fluorine atom bound to the bare tungsten(110) surface, coverage of 0.88 nm⁻² by vdW-DF2 -> shortest bond from adsorbate F to surface W 2.19 Å